Computed values

amorphous indium gallium zinc oxide with an atomic ratio of In:Ga:Zn = 2:3:1, nearest metal to an H on metal at an O vacancy holding two H (charge +2) by HSE06 ΔSCF on r2SCAN geometries (remark: not checked against measurements; a learned potential made the glass; some sites include a lasting rearrangement of the glass) → scatter (1σ) of the core-level Ga 2p binding-energy shift (over 8 sites where that is Ga) 0.27 eV
amorphous indium gallium zinc oxide with an atomic ratio of In:Ga:Zn = 3:2:1, metal atom (of those within 4 Å) whose 1s level changes most at interstitial H (charge +1) by HSE06 ΔSCF on r2SCAN geometries (remark: not checked against measurements; a learned potential made the glass; some sites include a lasting rearrangement of the glass) → scatter (1σ) of the core-level Ga 2p binding-energy shift (over 16 sites where that is Ga) 0.26 eV, scatter (1σ) of the core-level In 3d binding-energy shift (over 12 sites where that is In) 0.27 eV, scatter (1σ) of the core-level Zn 2p binding-energy shift (over 4 sites where that is Zn) 0.21 eV
indium gallium oxide (amorphous, 1 In per 1 Ga), nearest metal to an H on metal at an O vacancy holding one H (charge -1; with two electrons trapped on metals) by r2SCAN ΔSCF (remark: not checked against measurements; a learned potential made the glass; some sites may ionize in a larger cell; some sites aren't minima in HSE06; some sites include a lasting rearrangement of the glass; most sites are probably less stable than at charge +1) → scatter (1σ) of the core-level Ga 2p binding-energy shift (over 18 sites where that is Ga) 0.33 eV
amorphous indium gallium zinc oxide with an atomic ratio of In:Ga:Zn = 2:1:1, nearest metal to an H on metal at an O vacancy holding one H (charge +1) by HSE06 ΔSCF on r2SCAN geometries (remark: not checked against measurements; a learned potential made the glass) → scatter (1σ) of the core-level Ga 2p binding-energy shift (over 8 sites where that is Ga) 0.24 eV